DFT results

tetragonal AlInS<sub>4</sub>Zn [I-4]
functional: r2SCAN+rVV10
E<sub>form</sub>: -1.07 eV per atom